Calculated properties

Calculations on GaLiSi2O6 (Ibam, orthorhombic) with r²SCAN yield a net spin moment of 0.00 μ_B/atom.

Calculations on FeAg2F6 (P2_1, monoclinic) with r²SCAN+U yield a net spin moment of 0.44 μ_B/atom.